Task: estimate the LDA result for rhombohedral Mo2N (dimolybdenum nitride) in R-3m.
Answer: electronic DOS in a window of about ±0.2 eV centered on the Fermi energy 0.559 states/eV per atom and Fermi velocity averaged over the Fermi surface 4.223 10⁵ m/s

Q: What does LDA give for hexagonal TaBaSe2 in P-6m2?
A: The electronic DOS in a window of about ±0.2 eV centered on the Fermi energy is 0.499 states/eV per atom and the Fermi velocity averaged over the Fermi surface is 4.696 10⁵ m/s.

Q: What does LDA give for orthorhombic AuIn4 in Ccce (+1% biaxial strain in the (010) plane)?
A: The electronic DOS in a window of about ±0.2 eV centered on the Fermi energy is 0.394 states/eV per atom.

Q: What does PBEsol give for hexagonal MnCoP in P-62m?
A: The electronic DOS in a window of about ±0.2 eV centered on the Fermi energy is 0.601 states/eV per atom and the largest local magnetic moment (spin contribution) is 2.606 Bohr magnetons.